Task: estimate the rev-vdW-DF2 result for the band of the O-H stretch of hydrogen-bonded OH bonded to Si (the lower in wavenumber of 2 such; one mode per cell) at the reacting site after the step Hf-O-H* + ZnEt2 → Hf-O-ZnEt* + C2H6 (earlier: HfCl4 binds at O-H and loses Cl as HCl, then H2O replaces the grafted group's Cl with OH, releasing HCl (three times)) on alpha-cristobalite SiO2 (101) surface carrying 4.9 × 10¹⁴ single silanols/cm² (1.6 nm² cell) (remark: the product may have lower forms).
Answer: mean length of the bonds involved in the stretch 1.012 Å